Simulation summary

DFT (PBEsol) gives Fe9AlZn2 [P-3m1, #164] a net magnetization of 1.7 μ_B/atom.

WC predicts that ThCr2Si2-type LaCo2P2 (at 6 GPa) has a net magnetization of 0.2 μ_B/atom. In experiments on LaCo2P2 (I4/mmm) at ambient pressure, the saturation moment per atom is 0.16 μB.

hybrid DFT (HSE06) gives Eu2CdBi2 [Cmc21, #36] (remark: doubtful: it relaxed to a cell whose proportions differ from the given one's by over 8%) a net magnetization of 2.8 μ_B/atom.

TASK predicts that GeMoO4 [I41md, #109] has a net magnetization of 0.3 μ_B/atom.

DFT (PBEsol) gives YCrF6 [R-3] (-1.5% biaxial strain in the (0001) plane) a net magnetization of 0.4 μ_B/atom.

DFT (PBEsol) gives NaMnSb [P4/nmm, #129] (-1% uniaxial strain along [100]) a net magnetization of 0.0 μ_B/atom.

DFT (PBEsol) predicts that CaMnF6 [R-3] (+0.5% biaxial strain in the (0001) plane) has a net magnetization of 0.4 μ_B/atom.

HISS gives B2 MnPd [Pm-3m] (-2% biaxial strain in the (110) plane) (remark: not the ground state) a net magnetization of 2.4 μ_B/atom.

r²SCAN+rVV10 gives VS2 [Pa-3, #205] a net magnetization of 1.0 μ_B/atom.

DFT (r2SCAN) gives InMnVF6 [P312] a net magnetization of 0.8 μ_B/atom.

hybrid DFT (HSE06) gives rhombohedral LaFeO3 [R-3c, #167] (-2% uniaxial strain along [0001]) a net magnetization of 1.0 μ_B/atom. When unstrained LaFeO3 (orthorhombic perovskite, Pnma) is measured, the saturation moment per atom is 0.0088 μB (single crystal, in a saturating field, weak ferromagnetic moment of canted antiferromagnet).

r²SCAN+rVV10 gives W2MnS4Se2 [P3m1, #156] (remark: not the ground state) a net magnetization of 0.3 μ_B/atom.